Simulation summary

Compound; Case; Theory; Remark; Reaction energy (negative = exothermic) [eV]
O vacancy in the near-interface region of SiO2 on polar-face GaN; 1.2 Å into the amorphous SiO2 from interface 1, the Ga face, (0001), of GaN against SiO2, total charge 0, reaction: the O vacancy + H2 → 2 H on its cations; r²SCAN; "one path at one site in one model; not checked against measurements"; -0.88